First-principles data

hydroxylated monoclinic HfO2(-111), with 2.3 terminal OH and 2.3 bridging OH per nm², band of the Mo-O stretch of O bonded to three Hf and Mo (mixed with the symmetric Mo-F stretch of F bonded to Hf and Mo; one mode per cell) at the reacting site after the step O-H* + MoF6 → O-MoF5* + HF, 1.3 nm² cell
functional: rev-vdW-DF2
remark: other bonds also changed, which the equation doesn't show; the product may have lower forms
mean internuclear distance r of the bonds taking part in the stretch: 2.050 Å

α-cristobalite SiO2(101) with 4.9 single silanols per nm², band of the Si-O stretch of OH bonded to Si (mixed with the bend of OH bonded to Si; motion of the slab's own bonds; the lower in wavenumber of 2 such; one mode per cell) at the reacting site after the step O-SiMe3* + SiH2Cl2 → O-SiH2Cl* + SiMe3Cl (earlier: SiMe3(NMe2) binds at O-H and loses NMe2 as HNMe2), 1.6 nm² cell
functional: rev-vdW-DF2
remark: the product may have lower forms
mean internuclear distance r of the bonds taking part in the stretch: 1.642 Å

(0001) face of beta-Si3N4 carrying 6.0 NH2 sites and 6.0 NH sites per nm², band of the Hf-N stretch of NH2 bonded to Hf (the lower in wavenumber of 2 such; one mode per cell) at the reacting site before the step N-HfCl(NH2)2* + NH3 → N-Hf(NH2)3* + HCl (earlier: HfCl4 binds at N-H and loses Cl as HCl, then NH3 replaces the grafted group's Cl with NH2, releasing HCl (twice)), A_cell = 1.5 nm²
functional: PBEsol
mean internuclear distance r of the bonds taking part in the stretch: 2.144 Å

dimerized Si(100)-(2×1) slab with one Si–OH and one Si–H bond per dimer (all Si–OH on the same side of the row), band of the antisymmetric Hf-O stretch of O bonded to Hf and Si (mixed with the Si-O stretch of O bonded to Hf and Si; one mode per cell) at the reacting site after the step O-H* + O-HfCl3* → (O)2HfCl2* + HCl (earlier: HfCl4 binds at O-H and loses Cl as HCl), A_cell = 1.2 nm²
functional: PBEsol
remark: the product may have lower forms
mean internuclear distance r of the bonds taking part in the stretch: 1.924 Å